First-principles data

We ran BEEF-vdW on rev-vdW-DF2 geometries on an ordered monolayer of the carboxylic acid C7H6O2 (R-COOH → RCOO* + ½ H2, R = phenyl) on Al(111) (clean surface) (4.15 molecules/nm², 2 per cell) (remark: not checked against measurements) and found that its work function of the uncoated surface is 4.27 eV.